Computed values

Compound  Space group  Method  Vzz(Ru) [×10²¹ V/m²]  ηQ(Ru)  Ru NQCC (absolute value) [MHz]  max. NQR freq. (Ru) [MHz]  Vzz(Ge) [×10²¹ V/m²]  ηQ(Ge)
Sc6RuGe2  #189  r2SCAN meta-GGA  6.73  0.00  74.9  22.5  1.97  0.00